Calculated properties

| compound | space group | case | method | remark | result |
|---|---|---|---|---|---|
| CuNb2Sb3 | P-4m2, tetragonal | - | mBEEF | - | density of states within about 0.4 eV of the Fermi energy 0.558 states/eV per atom |
| Hf4TaC5 | R-3m, rhombohedral | neutral Ta on the Hf site (Ta_Hf) (site 1 of 2), 30-atom supercell | DFT-PBEsol | - | density of states within about 0.4 eV of the Fermi energy 0.217 states/eV per atom |
| Nb5Ge2Sb | I4/mcm, tetragonal | neutral Nb monovacancy (V_Nb) (4-fold site), 32-atom supercell | DFT-r2SCAN | - | density of states within about 0.4 eV of the Fermi energy 0.485 states/eV per atom |
| ZrTa2WC4 | I-4m2, tetragonal | - | DFT-r2SCAN | - | density of states within about 0.4 eV of the Fermi energy 0.349 states/eV per atom |
| Zr3Mn8Al | P3m1, trigonal | Mo atom occupying a Zr lattice site (Mo_Zr) (next to 12 Mn and 4 Zr), substitution level 1/9 | DFT-PBEsol | - | density of states within about 0.4 eV of the Fermi energy 1.230 states/eV per atom; near-E_F spin polarization 3.21 %; net magnetic moment of the simulation cell (spin only) 2.905 μ_B; largest atomic spin magnetic moment 0.748 μ_B |
| NbPt3 | P21/m | Mn substituting for Pt (site 1 of 4), 8.33% Mn | DFT-HSE06 | - | density of states within about 0.4 eV of the Fermi energy 0.334 states/eV per atom; near-E_F spin polarization -13.28 %; net magnetic moment of the simulation cell (spin only) 3.229 μ_B; largest atomic spin magnetic moment 4.186 μ_B |
| Pd2AuZn3 | P4/mmm, tetragonal | neutral Pd on the Au site (Pd_Au), 24-atom supercell | DFT-PBEsol | - | density of states within about 0.4 eV of the Fermi energy 0.286 states/eV per atom |
| La2VPt3Si4 | P-4m2 | Al substituting for Si (site 2 of 3), 1 in 16 | HSEsol | - | density of states within about 0.4 eV of the Fermi energy 0.354 states/eV per atom; near-E_F spin polarization -3.31 %; net magnetic moment of the simulation cell (spin only) 10.31 μ_B; largest atomic spin magnetic moment 2.310 μ_B |
| AuCu6In | P-6m2 | neutral Cu vacancy (site 1 of 2), 24-atom cell | SCAN+rVV10 | - | density of states within about 0.4 eV of the Fermi energy 0.284 states/eV per atom |
| Pd5Ag2Te | I4mm | neutral Ag vacancy, 32-atom cell | r2SCAN+D3(BJ) | - | density of states within about 0.4 eV of the Fermi energy 0.436 states/eV per atom |
| cubic Laves phase TaCr2 | - | Na atom occupying a Cr lattice site (Na_Cr), substitution level 1/16 | TM | - | density of states within about 0.4 eV of the Fermi energy 0.806 states/eV per atom |
| Y2MnCuC | P4/mmm, tetragonal | - | DFT-r2SCAN | not the ground state | density of states within about 0.4 eV of the Fermi energy 0.541 states/eV per atom; near-E_F spin polarization -9.13 %; largest atomic spin magnetic moment 3.073 μ_B |
| Ga2SbS4 | I4/m, tetragonal | As atom occupying a Sb lattice site (As_Sb), substitution level 1/4 | LAK | doubtful: the average over energy may be far from the value at the Fermi level itself, and can even change the other way | density of states within about 0.4 eV of the Fermi energy 0.379 states/eV per atom |
| TaRuPt2 | P4/mmm, tetragonal | neutral O interstitial (O_i), 32-atom supercell | DFT-HSE06 | - | density of states within about 0.4 eV of the Fermi energy 0.475 states/eV per atom |
| Ti2Ir2Sn | P4/mbm, tetragonal | - | DFT-r2SCAN | - | density of states within about 0.4 eV of the Fermi energy 0.385 states/eV per atom |
| IrSn2 | Fm-3m | - | DFT (LDA) | - | density of states within about 0.4 eV of the Fermi energy 0.457 states/eV per atom |